## MgPb3Sn2Se6 (P3m1)
rSCAN results
remark: doubtful: it includes the strain energy of another functional's geometry
E_form: -0.70 eV per atom

## K5NCl2 (R-3m)
PET-MAD-S 1.6 (machine-learned potential) results
E_form: -0.92 eV per atom